Simulation summary

Within r2SCAN+rVV10, Li2Zn2W2O9 (space group P-3c1) is found to have a theoretical energy gap of 3.07 eV.